First-principles data

WC predicts that W2MoCrC4 [#8] (remark: doubtful: it includes the strain energy of another functional's geometry) has an energy per atom referenced to the Pmm2-ordered phase with 44% unlike pairs of -3.868 meV per atom.

WC predicts that TaHfW2N4 [#25] (ordering with Pmm2 symmetry, 67% of pairs unlike) (remark: doubtful: it includes the strain energy of another functional's geometry) has an energy per atom referenced to the Pmm2-ordered phase with 44% unlike pairs of -21.97 meV per atom.